Computed values

| crystal | case | method | remark | thermochemical threshold at 0 K [eV] |
|---|---|---|---|---|
| F⁺ fragment ion production via e⁻ + SiF2ClI → SiFClI + F⁺ + 2e⁻ in the gas phase | - | B2GP-PLYP-D3(BJ)//ωB97X-D3(BJ) | not checked against measurements | 23.89 |
| the gas-phase dissociative ionization e⁻ + SbH2(NEtMe) → SbH2⁺ + NEtMe + 2 e⁻ | - | ωB97M-V//ωB97X-D3(BJ) | not checked against measurements | 10.61 |
| the gas-phase dissociative electron attachment e⁻ + IrI4 → IrI3 + I⁻ | - | B2GP-PLYP-D3(BJ)//ωB97X-D3(BJ) | not checked against measurements; a ground state's spin is unsure | -0.79 |
| polar dissociation of an isolated SnH(NH2) molecule to Sn(NH2)⁺ and H⁻ by electron impact | - | B2GP-PLYP-D3(BJ)//ωB97X-D3(BJ) | not checked against measurements | 8.66 |
| gas-phase dissociative ionization e⁻ + nPr → CH3CH2CH⁺ (rearranged) + H + 2 e⁻ | parent molecule: propyl radical | r2SCAN-D4//ωB97X-D3(BJ) | not checked against measurements | 10.89 |
| the gas-phase dissociative electron attachment e⁻ + Ti(NH2)2 → Ti(NH2)⁻ + NH2 | - | ωB97M-V//ωB97X-D3(BJ) | not checked against measurements | 3.31 |
| gas-phase reaction e + PO(OH)2 → OH⁺ + PO(OH) + 2e | - | ωB97M-V//ωB97X-D3(BJ) | not checked against measurements | 15.23 |
| gas-phase ion-pair formation e⁻ + AlF3(NHMe2) → AlF2(NHMe2)⁺ + F⁻ + e⁻ | - | CCSD(T)//ωB97X-D3(BJ) | not checked against measurements | 9.88 |
| the gas-phase dissociative ionization e⁻ + W(CF3)F5 → W(CF3)F4 + F⁺ + 2 e⁻ | - | r2SCAN-D4//ωB97X-D3(BJ) | not checked against measurements | 22.28 |
| gas-phase dissociative electron attachment e⁻ + W(vinyl)Cl5 → WCl5⁻ + C2H3 | - | r2SCAN-D4//ωB97X-D3(BJ) | not checked against measurements | -1.65 |
| gas-phase dissociative ionization e⁻ + NiF(dmamp) → Ni(dmamp)⁺ + F + 2 e⁻ | dmamp: 1-dimethylamino-2-methyl-2-propoxo | PBE0-D3(BJ)//ωB97X-D3(BJ) | not checked against measurements | 11.48 |
| polar dissociation of an isolated RuO2(OH) molecule to RuO(OH)⁺ and O⁻ by electron impact | - | B2GP-PLYP-D3(BJ)//ωB97X-D3(BJ) | not checked against measurements | 11.89 |
| the gas-phase dissociative electron attachment e⁻ + TiCl4(NMe3) → TiCl3(NMe3) + Cl⁻ | - | B2GP-PLYP-D3(BJ)//ωB97X-D3(BJ) | not checked against measurements | -0.32 |
| dissociative electron capture by SbF yielding Sb⁻ + F in the gas phase | - | CCSD(T)//ωB97X-D3(BJ) | not checked against measurements | 3.10 |
| gas-phase ion-pair formation e⁻ + SnMeBr3 → SnMeBr2⁺ + Br⁻ + e⁻ | - | r2SCAN-D4//ωB97X-D3(BJ) | not checked against measurements | 7.47 |
| the gas-phase dissociative ionization e⁻ + AsCl2(SH) → AsCl(SH) + Cl⁺ + 2 e⁻ | - | PBE0-D3(BJ)//ωB97X-D3(BJ) | not checked against measurements | 16.11 |
| gas-phase dissociative electron attachment e⁻ + InMe2(OSiMe3) → InMe2⁻ + OSiMe3 | - | B2GP-PLYP-D3(BJ)//ωB97X-D3(BJ) | not checked against measurements | 3.08 |
| gas-phase dissociative electron attachment e⁻ + GaH2(OiPr) → GaH2 + OiPr⁻ | - | r2SCAN-D4//ωB97X-D3(BJ) | not checked against measurements | 2.21 |
| the gas-phase ion-pair formation e⁻ + CF3CH2CH3 → CF3⁻ + C2H5⁺ + e⁻ | parent molecule: 1,1,1-trifluoropropane | CCSD(T)//ωB97X-D3(BJ) | not checked against measurements | 10.67 |
| gas-phase dissociative electron attachment e⁻ + ReO3(OMe) → ReO2(OMe)⁻ + O | - | ωB97M-V//ωB97X-D3(BJ) | not checked against measurements | 3.91 |
| gas-phase dissociative ionization e⁻ + GaH3(SMe2) → GaH2(SMe2)⁺ + H + 2 e⁻ | - | PBE0-D3(BJ)//ωB97X-D3(BJ) | not checked against measurements | 8.89 |
| gas-phase dissociative electron attachment e⁻ + SiH2Et2 → SiH2Et + C2H5⁻ | - | CCSD(T)//ωB97X-D3(BJ) | not checked against measurements | 3.87 |
| gas-phase dissociative electron attachment e⁻ + HtBu-amd → tBu-amd + H⁻ | parent molecule: N,N'-di-tert-butylacetamidine | ωB97M-V//ωB97X-D3(BJ) | not checked against measurements | 3.42 |
| SiH(NH2)2⁻ + NH2 channel of dissociative attachment to SiH(NH2)3 in the gas phase | - | PBE0-D3(BJ)//ωB97X-D3(BJ) | not checked against measurements | 3.86 |
| gas-phase dissociative electron attachment e⁻ + SiH2(SMe2) → SiH(SMe2)⁻ + H | - | PBE0-D3(BJ)//ωB97X-D3(BJ) | not checked against measurements | 2.64 |
| O⁺ fragment ion production via e⁻ + NbOBr2 → NbBr2 + O⁺ + 2e⁻ in the gas phase | - | CCSD(T)//ωB97X-D3(BJ) | not checked against measurements; some of this molecule's thresholds have a large triples correction | 20.97 |
| polar dissociation of an isolated TiCl4(NH3) molecule to TiCl3(NH3)⁺ and Cl⁻ by electron impact | - | ωB97M-V//ωB97X-D3(BJ) | not checked against measurements | 7.01 |
| e + CClBr → Cl + CBr+ + 2e (dissociative ionization, gas phase) | - | ωB97M-V//ωB97X-D3(BJ) | - | 12.11 |
| the gas-phase ion-pair formation e⁻ + YMe2(OH) → YMe2⁺ + OH⁻ + e⁻ | - | CCSD(T)//ωB97X-D3(BJ) | not checked against measurements | 9.53 |
| the gas-phase dissociative ionization e⁻ + MoCp2(OH) → MoCp2⁺ + OH + 2 e⁻ | - | B2GP-PLYP-D3(BJ)//ωB97X-D3(BJ) | not checked against measurements | 9.13 |
| gas-phase dissociative ionization e⁻ + nBuSH → CH3CH2CH2CH2S⁺ (rearranged) + H + 2 e⁻ | parent molecule: 1-butanethiol | B2GP-PLYP-D3(BJ)//ωB97X-D3(BJ) | not checked against measurements | 9.74 |
| gas-phase dissociative electron attachment e⁻ + Ru(EtCp) → Ru⁻ + EtCp | - | PBE0-D3(BJ)//ωB97X-D3(BJ) | not checked against measurements; an atom's spin-orbit lowering may be too small | 2.27 |